the MoO2Br2 + Si → MoO2Br + SiBr reaction with all species adsorbed on Mo(321) was studied in r²SCAN+rVV10//rev-vdW-DF2 (remark: this method puts whole depositions too far uphill), where its reaction energy E_rxn, non-interacting separate adsorbates equals 1.78 eV.
Within RPBE//rev-vdW-DF2, the reaction TiCpCl2* → TiCpCl* + Cl* on Si-terminated C49-TiSi2(021) (axes a < c < b) (remark: this method puts whole depositions too far uphill; the surface itself rearranges) is found to have a reaction energy E_rxn, non-interacting separate adsorbates of -0.10 eV.
Within HSE06-D3(BJ)//r²SCAN+rVV10, the reaction N-H* + HfCl4 → N-HfCl3* + HCl on β-Si3N4(0001) with Si-H and NH surface densities of 6.0 and 6.0 nm⁻² (supercell area of 1.50 nm²) (remark: not checked against measurements) is found to have an E(separated products) − E(separated reactants) of -0.04 eV.
Within rev-vdW-DF2, the surface reaction SiH3CH2CHCH2_ads → CH2CHCH2_ads + SiH3_ads at the Ni/Si-terminated (111) surface of NiSi (remark: not checked against measurements) is found to have a reaction energy E_rxn, non-interacting separate adsorbates of -1.02 eV.
Within rev-vdW-DF2, CH3NC(CH3)NCH2* dissociation to CH3NC(CH3)NCH* + H* at the (0001) surface of cobalt (remark: not checked against measurements) is found to have a reaction energy E_rxn, non-interacting separate adsorbates of -0.24 eV.
Within rev-vdW-DF2, the surface reaction CHNH* → HCN* + H* on the Al-terminated γ-TiAl(110) surface (remark: not checked against measurements) is found to have a reaction energy E_rxn, non-interacting separate adsorbates of -0.81 eV.
Within rev-vdW-DF2, the reaction HCHO* → HCO* + H* on Ru(10-11) (remark: not checked against measurements) is found to have a reaction energy E_rxn, non-interacting separate adsorbates of -0.51 eV.
HCOOH* → HCO* + OH* on Rh(211) was studied in RPBE//rev-vdW-DF2 (remark: not checked against measurements), where its reaction energy E_rxn, non-interacting separate adsorbates equals -0.06 eV.
*Al(CH3)3F → *Al(CH3)2F + *CH3 on the Al-terminated (100) facet of RuAl was studied in optB88-vdW//rev-vdW-DF2 (remark: this method puts whole depositions too far uphill), where its reaction energy E_rxn, non-interacting separate adsorbates equals -0.26 eV.
Within optB88-vdW//rev-vdW-DF2, CH2CHCH2* dissociation to CH2CHCH* + H* at the (111) surface of nickel (remark: not checked against measurements) is found to have a reaction energy E_rxn, non-interacting separate adsorbates of 0.04 eV.
the CHCHCHC* → CHCHCH* + C* step on the tetragonal WSi2(112) surface with Si termination was studied in rev-vdW-DF2 (remark: not checked against measurements; the surface itself rearranges), where its reaction energy E_rxn, non-interacting separate adsorbates equals 0.90 eV.
Within r²SCAN+rVV10, the reaction SiH2* → SiH* + H* (decomposition of an adsorbed fragment; the group's H moves to a surface Si atom that is bonded to its site) bridging neighbouring atoms of two dimers in one row (Si and Si) on otherwise clean Si(001) surface in its 2×1 reconstruction under +3.0% in-plane strain (surface supercell of 2.51 nm²) (remark: not checked against measurements; a bare dimer is flat rather than buckled in some state; a state with two lone dangling bonds may have a lower, spin-polarized form; on this stretched face a flat dimer may be lower; the reference surface isn't in its lowest form) is found to have a reaction energy, E(products) − E(reactants) of 0.09 eV.
the reaction Ta(N(CH3)2)(NH)* → Ta(N(CH3)2)* + NH* on N-terminated ε-TaN(10-11) was studied in r²SCAN+rVV10//rev-vdW-DF2 (remark: this method puts whole depositions too far uphill), where its reaction energy E_rxn, non-interacting separate adsorbates equals 0.35 eV.
the bond-breaking step that turns adsorbed CH3N(CH2)CH2CHN(CH3)CH3 into adsorbed CH3N(CH2)CH2CHN(CH2)CH3 plus hydrogen adatom on Co/Si-terminated CoSi(100) was studied in r²SCAN+rVV10//rev-vdW-DF2 (remark: not checked against measurements; the slab's lower magnetic state isn't used), where its reaction energy E_rxn, non-interacting separate adsorbates equals 0.43 eV.
Within RPBE//rev-vdW-DF2, the bond-breaking step that turns adsorbed AlF2 into adsorbed AlF plus fluorine adatom on Al/Co-terminated CoAl(110) (remark: this method puts whole depositions too far uphill) is found to have a reaction energy E_rxn, non-interacting separate adsorbates of 0.60 eV.
*CH2CHCHC → *CHCHCHC + *H on Al3Ti(110) (Al-terminated) was studied in optB88-vdW//rev-vdW-DF2 (remark: not checked against measurements), where its reaction energy E_rxn, non-interacting separate adsorbates equals 0.05 eV.
Within optB88-vdW//r²SCAN+rVV10, the reaction RuO4 → RuO3* + O* at a full inhibitor layer of diethyl sulfide (bound by Et2S → C4H9S* + ½ H2; 2.7 per nm²) on pristine Cu(111) (supercell area of 1.48 nm²) (remark: not checked against measurements; the inhibitors move aside, over an unknown barrier) is found to have a reaction energy from the separated reactants to the adsorbed products of -2.15 eV.
Within rev-vdW-DF2//r²SCAN+rVV10, the reaction O-H* + IiPr → O* and (IiPr·H)* (IiPr = 1,3-diisopropylimidazol-2-ylidene) on methylated amorphous SiO2 with 2.8 Si-CH3/nm² and 1.4 OH/nm² (model of SiOCH) (supercell area of 1.45 nm²) (remark: not checked against measurements; one patch of a glass that a learned potential made; the slab may have a lower form) is found to have a reaction energy from the separated reactants to the adsorbed products of -1.55 eV.
Within r²SCAN+rVV10//rev-vdW-DF2, the reaction AlH(iPr-amd)* → AlH* + iPr-amd* on Al/Ni-terminated NiAl(110) (iPr-amd: N,N'-diisopropylacetamidinate) (remark: this method puts whole depositions too far uphill) is found to have a reaction energy E_rxn, non-interacting separate adsorbates of 1.04 eV.
Within RPBE//rev-vdW-DF2, the reaction TaCp(CO)* → Ta(CO)* + (Cp)* on Si-terminated TaSi2(10-12) (remark: this method puts whole depositions too far uphill; the surface itself rearranges) is found to have a reaction energy E_rxn, non-interacting separate adsorbates of 1.27 eV.
Within RPBE//rev-vdW-DF2, the reaction NH* + O* → OH* + N* on Si-terminated CoSi2(111) precovered with 5.4 SiCl per nm² (A = 1.12 nm²) (remark: not checked against measurements; the products may have a lower form, or attract) is found to have a reaction energy E_rxn, non-interacting separate adsorbates of 0.54 eV.
Within rev-vdW-DF2 on r²SCAN+rVV10 geometries, the reaction P-O + H2 → P-H + H-O of one molecule with one P-O bond in PSG with a cation fraction P/(P + Si) of 1/9 (model Si32P4O74) (at one 1.58 Å bond of the attacked PO4 unit, selected for low transition-state energy, the leaving O bridging 1 P and 1 Si at an angle of 143°) (remark: the same calculation in r2SCAN+rVV10 missed its lab check on reaction energies; the glass is a bond-switching model) is found to have a reaction energy ΔE referenced to the isolated molecule and the bare glass, negative if favorable of -0.06 eV.
Within optB88-vdW//r²SCAN+rVV10, the reaction [C6H6N]* + MoCl5 → Cl* + [C6H6N]MoCl4 at a full inhibitor layer of aniline (bound by aniline + OH* → C6H6N* + H2O; 4.2 per nm²) on amorphous HfO2 with 6.7×10¹⁴ OH/cm² (supercell area of 1.19 nm²) (remark: not checked against measurements; one patch of a glass that a learned potential made) is found to have a reaction energy from the separated reactants to the adsorbed products of -1.88 eV.
the bond-breaking step that turns adsorbed CH3CH(CH2)CH3 into adsorbed CH3C(CH2)CH3 plus hydrogen adatom on Al/Rh-terminated RhAl(110) was studied in RPBE//rev-vdW-DF2 (remark: not checked against measurements), where its reaction energy E_rxn, non-interacting separate adsorbates equals -0.17 eV.
Within RPBE//rev-vdW-DF2, the H2O* + Cl* -> HCl* + OH* step on the Si-terminated NbSi2(10-12) slab (remark: not checked against measurements) is found to have a reaction energy E_rxn, non-interacting separate adsorbates of 0.32 eV.
the reaction CHNH2* → CHNH* + H* on W(110) was studied in RPBE//rev-vdW-DF2 (remark: not checked against measurements), where its reaction energy E_rxn, non-interacting separate adsorbates equals -1.06 eV.
The reaction Si-N + HF → Si-F + H-N of one molecule with one Si-N bond in Si2N2O glass (min. found across such bonds) was studied in r²SCAN on r²SCAN+rVV10 geometries (remark: the same calculation in r2SCAN+rVV10 missed its lab check on reaction energies; a learned potential made the glass; the attacked bond doesn't fully break), where its reaction energy ΔE referenced to the isolated molecule and the bare glass, negative if favorable equals -1.34 eV.
Within r²SCAN+rVV10//rev-vdW-DF2, the fragmentation of surface-bound Ir(cyclo[C(CH2)CHCHCHCH])(cod) into Ir(cod) and cyclo[C(CH2)CHCHCHCH] adsorbates on iridium (211) (cod: 1,5-cyclooctadiene) (remark: this method puts whole depositions too far uphill) is found to have a reaction energy E_rxn, non-interacting separate adsorbates of -1.13 eV.
Within r²SCAN+rVV10//rev-vdW-DF2, Mo(CH3NCH2)* → Mo* + CH3NCH2* on the Si-terminated (110) surface of Mo3Si (remark: this method puts whole depositions too far uphill) is found to have a reaction energy E_rxn, non-interacting separate adsorbates of 0.52 eV.